Calculated properties

Compound	System	Method	Remark	Length of the shortest of 3 scissile Ga-P bonds in the transition-state geometry [Å]	Length of the longest of 3 scissile Ga-P bonds in the transition-state geometry [Å]	Lower bound on the imaginary frequency of the transition state [1/cm]
bare (110) facet of GaP	etch step (*P)2(*PBr)GaBr → the surface without it + GaBr(g) (GaBr leaving; once the site has reacted with 1 Br2), 1.25 nm² surface cell	r2SCAN+rVV10	a structure isn't fully relaxed; it's only for a move to another site; its electronic state is in doubt; the saddle may be that of another motion	3.01	5.28	176